| Crystal | System | Functional | Remark | Thermochemical threshold at 0 K [eV] |
|---|---|---|---|---|
| capture of a free electron by vapor-phase TiF(OH) with dissociation to TiF⁻ + OH | - | r2SCAN-D4//ωB97X-D3(BJ) | not checked against measurements | 4.45 |
| gas-phase dissociative electron attachment e⁻ + La(iPrCp)2 → La(iPrCp)⁻ + iPrCp | - | r2SCAN-D4//ωB97X-D3(BJ) | not checked against measurements | 3.40 |
| gas-phase dissociative electron attachment e⁻ + TeH(NHMe) → Te(NHMe)⁻ + H | - | CCSD(T)//ωB97X-D3(BJ) | not checked against measurements | 0.96 |
| the gas-phase dissociative electron attachment e⁻ + AlOF → AlF + O⁻ | - | CCSD(T)//ωB97X-D3(BJ) | not checked against measurements | 2.75 |
| the gas-phase dissociative ionization e⁻ + AsClBr → AsCl⁺ + Br + 2 e⁻ | - | PBE0-D3(BJ)//ωB97X-D3(BJ) | not checked against measurements | 11.69 |
| electron-impact cracking of SiHClBrI gas to SiHClI⁺ + Br + 2e⁻ | - | ωB97M-V//ωB97X-D3(BJ) | not checked against measurements | 11.34 |
| Al(OH) + F⁺ + 2e⁻ channel in the electron ionization of gas-phase AlF(OH) | - | PBE0-D3(BJ)//ωB97X-D3(BJ) | not checked against measurements | 22.03 |
| the gas-phase dissociative ionization e⁻ + SOF → SO + F⁺ + 2 e⁻ | - | CCSD(T)//ωB97X-D3(BJ) | not checked against measurements | 20.93 |
| the gas-phase dissociative electron attachment e⁻ + ClO2F → ClO2 + F⁻ | - | CCSD(T)//ωB97X-D3(BJ) | not checked against measurements | -1.24 |
| gas-phase dissociative electron attachment e⁻ + AsHEt → AsH + C2H5⁻ | - | CCSD(T)//ωB97X-D3(BJ) | not checked against measurements | 2.56 |
| electron-attachment-induced cleavage of vapor-phase SeO2F2 into neutral SeOF2 and the atomic oxygen anion | - | ωB97M-V//ωB97X-D3(BJ) | not checked against measurements | 0.56 |
| gas-phase dissociative ionization e⁻ + ScCp → Sc + Cp⁺ + 2 e⁻ | - | CCSD(T)//ωB97X-D3(BJ) | not checked against measurements | 12.00 |
| e + Ru(NH2) → Ru+ + NH2- + e (ion-pair production, gas phase) | - | r2SCAN-D4//ωB97X-D3(BJ) | not checked against measurements; an atom's spin-orbit lowering may be too small | 9.67 |
| SnH2(NiPr2) + H⁺ + 2e⁻ channel in the electron ionization of gas-phase SnH3(NiPr2) | - | PBE0-D3(BJ)//ωB97X-D3(BJ) | not checked against measurements | 16.48 |
| the gas-phase dissociative ionization e⁻ + [NbCl5]2 → NbCl5⁺ + NbCl5 + 2 e⁻ | - | r2SCAN-D4//ωB97X-D3(BJ) | not checked against measurements | 10.48 |
| gas-phase dissociative electron attachment e⁻ + SiMeI2 → SiI2 + CH3⁻ | - | r2SCAN-D4//ωB97X-D3(BJ) | not checked against measurements | 2.29 |
| gas-phase electron-impact dissociative ionization Pt(CO)2(NH3) + e⁻ → NH3⁺ + Pt(CO)2 + 2e⁻ | - | PBE0-D3(BJ)//ωB97X-D3(BJ) | not checked against measurements | 10.53 |
| gas-phase dissociative ionization e⁻ + SnMe(OMe)2 → SnMe(OMe)⁺ + OCH3 + 2 e⁻ | - | r2SCAN-D4//ωB97X-D3(BJ) | not checked against measurements | 9.71 |
| the gas-phase dissociative electron attachment e⁻ + Co(OMe)2 → Co(OMe) + OCH3⁻ | - | r2SCAN-D4//ωB97X-D3(BJ) | not checked against measurements; a ground state's spin is unsure | 2.46 |
| dissociative attachment (e + TiS → Ti⁻ + S, gas phase) | - | ωB97M-V//ωB97X-D3(BJ) | not checked against measurements | 4.32 |
| gas-phase dissociative ionization e⁻ + GaMe3(AsH3) → GaMe2(AsH3) + CH3⁺ + 2 e⁻ | - | CCSD(T)//ωB97X-D3(BJ) | not checked against measurements | 13.09 |
| gas-phase ion-pair formation e⁻ + IrCp(C2Me2) → Ir(C2Me2)⁺ + Cp⁻ + e⁻ | C2Me2: 2-butyne | ωB97M-V//ωB97X-D3(BJ) | not checked against measurements; a ground state's spin is unsure | 10.03 |
| WCl3⁻ + Br dissociation channel of electron attachment to an isolated WCl3Br molecule | - | PBE0-D3(BJ)//ωB97X-D3(BJ) | not checked against measurements | 1.47 |
| the gas-phase dissociative electron attachment e⁻ + SnHMe → SnH⁻ + CH3 | - | B2GP-PLYP-D3(BJ)//ωB97X-D3(BJ) | not checked against measurements | 1.18 |
| the gas-phase dissociative electron attachment e⁻ + HfCpBr2 → HfCpBr⁻ + Br | - | ωB97M-V//ωB97X-D3(BJ) | not checked against measurements | 3.78 |
| electron-impact cracking of LaCl2(NCO) gas to LaCl(NCO)⁺ + Cl + 2e⁻ | - | B2GP-PLYP-D3(BJ)//ωB97X-D3(BJ) | not checked against measurements | 11.09 |
| the gas-phase ion-pair formation e⁻ + InEtCl → InEt⁺ + Cl⁻ + e⁻ | - | CCSD(T)//ωB97X-D3(BJ) | not checked against measurements | 6.28 |
| gas-phase EI fragmentation pathway Rh(SiH3)(CO)2 + e⁻ → [Rh(SiH3)(CO)]⁺ + CO + 2e⁻ | - | PBE0-D3(BJ)//ωB97X-D3(BJ) | not checked against measurements | 9.41 |
| the gas-phase dissociative ionization e⁻ + CClBr3 → CClBr2 + Br⁺ + 2 e⁻ | - | r2SCAN-D4//ωB97X-D3(BJ) | - | 13.90 |
| gas-phase ion-pair formation e⁻ + TiCl3(OEt) → TiCl3⁻ + OEt⁺ (rearranged) + e⁻ | - | ωB97M-V//ωB97X-D3(BJ) | not checked against measurements; far from the other functionals | 7.93 |
| gas-phase dissociative ionization e⁻ + Si(NEt2)(OMe)3 → Si(NEt2)(OMe)2 + OCH3⁺ (rearranged) + 2 e⁻ | - | ωB97M-V//ωB97X-D3(BJ) | not checked against measurements | 12.47 |
| gas-phase ion-pair formation e⁻ + In(SiMe3)Cl2 → InCl2⁻ + SiMe3⁺ + e⁻ | - | PBE0-D3(BJ)//ωB97X-D3(BJ) | not checked against measurements | 5.78 |